Computed values

PtNiSi2 [Pmc21], (010) surface, 17.6 Å film
functional: PBE
density of states within about 0.2 eV of the Fermi level: 0.446 states/eV per atom

tetragonal CuO(101) slab [#131], 5.1 Å film
functional: WC
density of states within about 0.2 eV of the Fermi level: 0.709 states/eV per atom

orthorhombic Nb2AsP(010) slab [#44], 6.9 Å film
functional: r2SCAN
density of states within about 0.2 eV of the Fermi level: 0.525 states/eV per atom

orthorhombic NiLaSi2(001) slab [#63], 4.1 Å film
functional: LDA
density of states within about 0.2 eV of the Fermi level: 0.851 states/eV per atom

tetragonal Bi2GaIn(001) slab [#115], 9.5 Å film
functional: LDA
remark: doubtful: the k-mesh, or the interpolation on it, may be too coarse
density of states within about 0.2 eV of the Fermi level: 0.318 states/eV per atom

hexagonal close-packed Pt(11-20) slab, 8.3 Å film
functional: PBE
density of states within about 0.2 eV of the Fermi level: 2.153 states/eV per atom

monoclinic Mo2W2Ta(100) slab [#12], 12.9 Å film
functional: LDA
density of states within about 0.2 eV of the Fermi level: 0.700 states/eV per atom

η-Hf3N2(11-20) slab, 8.0 Å film
functional: PBE
density of states within about 0.2 eV of the Fermi level: 0.616 states/eV per atom

orthorhombic NiCoGe2(010) slab [#26], 6.0 Å film
functional: PBE
density of states within about 0.2 eV of the Fermi level: 0.475 states/eV per atom

MnP-type NiGe(001) slab, 5.8 Å film
functional: PBE
density of states within about 0.2 eV of the Fermi level: 0.566 states/eV per atom

Ti2PBr [P-6m2], (11-20) surface, 6.7 Å film
functional: vdW-DF2
density of states within about 0.2 eV of the Fermi level: 1.006 states/eV per atom

monoclinic MoTaSe4 [#12], 2D slab, 2 layers
functional: PBE+D3(BJ)
density of states within about 0.2 eV of the Fermi level: 0.588 states/eV per atom

B1 LuS(110) slab, 9.4 Å film
functional: PBE
remark: doubtful
density of states within about 0.2 eV of the Fermi level: 0.644 states/eV per atom

tetragonal AuAg(101) slab [#123], 11.7 Å film
functional: r2SCAN
density of states within about 0.2 eV of the Fermi level: 0.264 states/eV per atom

In2Mg, (010)-oriented film, about 9 Å thick ({001} on the underlying tetragonal axes), with Cd for the outermost In
functional: LDA
density of states within about 0.2 eV of the Fermi level: 0.563 states/eV per atom

monoclinic Ti4CN(100) slab [#12], 4.5 Å film
functional: PBE
density of states within about 0.2 eV of the Fermi level: 0.599 states/eV per atom